With r²SCAN on HSE06 geometries, we obtain for a pair made of an iron atom occupying a gallium lattice site and an interstitial lithium atom (Fe_Ga–Li_i) in wurtzite gallium nitride (P63mc) (charge 0, spin 2, about Cs symmetry, nucleus: Ga with 4 N at 1.92 to 1.95 Å, 3.01 Å from the atom with the most spin) a ⁶⁹Ga quadrupole coupling constant of -6.43 MHz and a Voronoi spin population of the atom of 0.009 electrons.